Simulation summary

indium(III) arsenide in F-43m, [100] tensile test at a constant confining pressure of 8 GPa, other stresses relaxed, stress and strain measured from the hydrostatically compressed state; r²SCAN; minimum phonon frequency over q-points commensurate with a small supercell at a tensile strain of 17.5% (excluding acoustic modes at Γ, imaginary given as negative) 0.94 THz
nickel monoaluminide in Pm-3m, stretched along [221], otherwise unconstrained; r²SCAN (remark: past the first instability in r2SCAN); minimum phonon frequency over q-points commensurate with a small supercell at a tensile strain of 10% (excluding acoustic modes at Γ, imaginary given as negative) -0.40 THz; minimum phonon frequency over q-points commensurate with a small supercell at a tensile strain of 12.5% (excluding acoustic modes at Γ, imaginary given as negative) -1.90 THz; minimum phonon frequency over q-points commensurate with a small supercell at a tensile strain of 15% (excluding acoustic modes at Γ, imaginary given as negative) -2.57 THz; minimum phonon frequency over q-points commensurate with a small supercell at a tensile strain of 17.5% (excluding acoustic modes at Γ, imaginary given as negative) -3.04 THz